Simulation summary

## sapphire (Al2O3), H_i-H_i complex, charge -1, spin 1/2, about C1 symmetry, nucleus: O with 4 Al at 1.86 to 1.98 Å and 1 H at 2.04 Å, 2.04 Å from the atom with the most spin
r²SCAN on HSE06 geometries results
remark: this charge is never the stable one
quadrupolar coupling constant χ of oxygen-17: 2.16 MHz
integrated spin magnetization in the atom's Voronoi volume: 0.051 electrons

## monoclinic HfO2, Cr_Hf, charge 0, spin 1, about C1 symmetry, nucleus: O with 1 Cr at 1.81 Å and 2 Hf at 2.21 to 2.23 Å, 1.81 Å from the atom with the most spin
DD-PBE0 on HSE06 geometries results
remark: the sign means little, as η is near 1
quadrupolar coupling constant χ of oxygen-17: -3.25 MHz

## monoclinic ZrO2, N_O, charge 0, spin 1/2, on the O site with 3 Zr at a mean 2.09 Å, about C1 symmetry, nucleus: O with 3 Zr at 2.04 to 2.17 Å, 2.79 Å from the atom with the most spin
HSE results
remark: this charge is never the stable one; the sign means little, as η is near 1
quadrupolar coupling constant χ of oxygen-17: -0.81 MHz
quadrupole asymmetry parameter: 0.93

## α-quartz SiO2, Pt_Si, charge 0, spin 1, about C2 symmetry, nucleus: O with 1 Si at 1.63 Å and 1 Pt at 1.89 Å, 1.89 Å from the atom with the most spin, mean of 2 alike
r²SCAN on HSE06 geometries results
quadrupolar coupling constant χ of oxygen-17: -6.06 MHz
integrated spin magnetization in the atom's Voronoi volume: 0.228 electrons

## InGaZnO4 (P2/m), Zn on Ga's site next to Zn on Ga's site, Ga and Zn ordered in rows, charge 0, spin 1, about C2h symmetry, nucleus: O with 3 Zn at 2.01 to 2.04 Å, with the most spin, mean of 2 alike
r²SCAN on HSE06 geometries results
quadrupolar coupling constant χ of oxygen-17: -9.07 MHz
integrated spin magnetization in the atom's Voronoi volume: 0.649 electrons

## cubic Y2O3, N_O, charge 0, spin 1/2, about C1 symmetry, nucleus: O with 4 Y at 2.22 to 2.34 Å, 4.6 Å from the atom with the most spin
r²SCAN on HSE06 geometries results
quadrupolar coupling constant χ of oxygen-17: -0.73 MHz
integrated spin magnetization in the atom's Voronoi volume: 0.020 electrons

## HfZrO4 (Pc), Fe on Hf's site, polar orthorhombic phase, Hf and Zr in alternate (001) planes, charge +2, spin 2, about C1 symmetry, nucleus: O with 1 Fe at 1.79 Å, 1 Zr at 2.53 Å and 1 Hf at 2.78 Å, 1.79 Å from the atom with the most spin
r²SCAN on HSE06 geometries results
remark: a lower, rearranged state exists; the ground state is unsure; the sign means little, as η is near 1
quadrupolar coupling constant χ of oxygen-17: 6.71 MHz

## rutile TiO2 (No. 136), F_O, charge 0, spin 1/2, about Cs symmetry, nucleus: O with 3 Ti at 1.90 to 2.04 Å, 2.04 Å from the atom with the most spin
HSE results
remark: the sign means little, as η is near 1
quadrupolar coupling constant χ of oxygen-17: 1.46 MHz
quadrupole asymmetry parameter: 0.93